Computed values

When tetragonal Au1 Sn1 Sr1 (space group P4/nmm, no. 129) (using the SrRhSn cell parameters) is calculated with r2SCAN, the mean distance to the nearest neighbour is 2.967 Å and the mean distance from the Au site to its 4 nearest neighbours is 2.804 Å.
We ran r2SCAN on KRb3SeSO6 (space group P3m1) and found that its highest zone-centre vibration of the computed cell is 954.2 cm⁻¹.
When orthorhombic Hf2 N1 Ta1 (space group Cmmm, no. 65) is calculated with HISS, the volume is 16.1 Å³/atom.
When NaLuSe2 (space group R-3m) is calculated with r2SCAN (remark: without LO-TO splitting), the highest zone-center phonon is 190 cm-1.
When In2GaN2As (space group P3m1) (+1.5% shear strain between [1-100] and [11-20]) is calculated with rev-vdW-DF2, the density of states within about 0.2 eV of the Fermi level is 0.104 states/eV per atom, the energy relative to the unstrained cell is 0.640 meV/atom and the shear stress is 0.696 GPa.
When orthorhombic Ag3 Ba4 Li1 P4 (space group Imm2, no. 44) is calculated with HSE06, the volume is 26.0 Å³/atom.
When HgZnSe2 (space group Pmc21) is calculated with LDA, the formation energy is -0.41 eV/atom.
We ran PBEsol on ScAsSSe3 (space group P1) and found that its calculated band gap is 0.41 eV.
When monoclinic Nb1 Se4 Zr1 (space group P2/m, no. 10) is calculated with rVV10, the volume is 24.2 Å³/atom.
When rhombohedral Ir1 La1 (space group R-3m, no. 166) is calculated with optB88-vdW (remark: without LO-TO splitting), the highest zone-center phonon is 206 cm-1.
We ran PBEsol on rhombohedral ordered GaP$_{0.6}$As$_{0.4}$ (space group R3m, no. 160) and found that its volume is 21.1 Å³/atom.
When orthorhombic Al2 Mo3 V6 Zn1 (space group Immm, no. 71) is calculated with PBEsol, the density is 7.144 g/cm³, the mean distance to the nearest neighbour is 2.605 Å, the lattice constant a is 4.270 Å, the lattice constant b is 6.067 Å, the lattice constant c is 12.79 Å and the mean distance from Al to its 8 nearest neighbours is 2.627 Å.
When Nb3CN2 (space group Cm) is calculated with PET-OMAD-S (machine-learned potential), the shear modulus (Hill average) is 173.3 GPa, the Young's modulus (Hill average) is 432.8 GPa, the Poisson's ratio (Hill average) is 0.249, the longitudinal speed of sound in a polycrystal is 7.984 km/s, the transverse speed of sound in a polycrystal is 4.618 km/s and the elastic Debye temperature is 689.3 K.
When orthorhombic Si6 Ta2 Ti1 (space group C222, no. 21) is calculated with r2SCAN, the density of states within about 0.2 eV of the Fermi level is 0.228 states/eV per atom.
We ran PBEsol on orthorhombic Bi1 Co1 S1 (space group Pmn2$_1$, no. 31) (+0.75% equibiaxial strain in (010)) and found that its lowest optical phonon at the zone centre (negative if imaginary) is 83.90 cm⁻¹.
When rhombohedral N1 Sn1 Zr2 (space group R-3m, no. 166) is calculated with HSE06, the calculated band gap is 0.00 eV.
When orthorhombic ordered Sn$_{0.5}$Si$_{2.5}$C (space group Amm2, no. 38) is calculated with PBEsol, the volume is 15.7 Å³/atom.
When Mg2CdZnSe4 (space group R3m) is calculated with HSE06, the calculated band gap is 1.10 eV.
We ran PBEsol on tetragonal Co1 Rh1 Si4 (space group P4/mmm, no. 123) and found that its bulk modulus is 177 GPa.
When monoclinic S5 Se1 Sr6 (space group C2/m, no. 12) is calculated with PBEsol (remark: without LO-TO splitting), the highest zone-center phonon is 237 cm-1.
When BaCu2Al (space group R-3m) is calculated with optB86b-vdW, the calculated band gap is 0.00 eV.
When PdSi2 (space group Pnnm) is calculated with r2SCAN+rVV10, the formation energy is -0.19 eV/atom.
When orthorhombic Cu4 Si1 (space group Cmmm, no. 65) is calculated with PET-MAD-S 1.6 (machine-learned potential), the volume is 12.8 Å³/atom.
We ran LDA (VWN) on hexagonal Cr1 O2 Sn1 (space group P6$_3$/mmc, no. 194) (+1.5% equibiaxial strain in (11-20)) and found that its magnetic moment is 0.73 μB/atom.